Calculated properties

We ran r²SCAN+rVV10 on a free-standing (010) film of 6 cation layers cut from antipolar orthorhombic (Pbca) Hf0.5Zr0.5O2 (indexed on a 10.0 × 5.2 × 5.1 Å cell, Hf and Zr in alternate planes, at -1.5% biaxial strain, bare) (remark: the same calculation in HSE06 missed its lab check; the k-mesh can miss a band edge) and found that its bulk-based ionization potential (IP) of the surface with higher E_vac is 8.47 eV and its bulk-based ionization potential (IP) of the surface with lower E_vac is 8.26 eV.
We ran r²SCAN+rVV10 on a polar o-phase (Pca21) HfO2 (011) film with 12 layers of metal ions and vacuum on both sides (P ∥ c, 3 H2O(ads) per face and 1 H⁺ transferred (+ face → − face) per 37 Å² cell) (remark: not checked against measurements; some molecules are loosely bound and turn easily; sensitive to the arrangement of H; the k-mesh can miss a band edge) and found that its ionisation energy of the positively polarised face is 6.50 eV, its ionisation potential at the negatively polarised face is 6.41 eV, its electron affinity (EA) on the face with positive polarisation charge is 1.67 eV, its electron affinity of the negative polar surface is 1.58 eV and its calculated band gap (counting any surface states) is 4.83 eV.
When a free-standing (010) film of 8 cation layers cut from polar orthorhombic (Pca21) ZrO2 (polar axis c, with 2 H2O taken up on each face per 27 Å² cell) is calculated with one-shot HSE06 on r²SCAN+rVV10 orbitals and geometries (remark: not checked against measurements; sensitive to the arrangement of H; the k-mesh can miss a band edge), the average ionization potential of the two surfaces is 7.96 eV, the depth of the conduction band minimum below the vacuum level, averaged over both faces is 2.28 eV and the calculated band gap (counting any surface states) is 5.68 eV.